Simulation summary

r2SCAN+rVV10 gives a freestanding polar orthorhombic (Pmn2_1) HfO<sub>2</sub> (101) slab with 6 cation layers (indexed on a 3.4 × 5.1 × 3.8 Å cell, bare, faces named by its polarization as cut) (remark: not checked against measurements; the film left that phase as it relaxed, and what it became depends on the search) a half the slab's total excess 2D stress along the 5.09 Å lattice vector (tensile positive) of 1.71 N/m, an excess stress per surface transverse to the 5.09 Å cell edge (positive values tensile) of 3.70 N/m and a per-face excess shear stress magnitude along the 5.09 Å cell vector of 5.75 N/m.